With PBEsol, we obtain for ordered Ta1.5Nb1.5Pt (R-3, rhombohedral) (2 + 2 superlattice) a volume of 16.9 Å³/atom.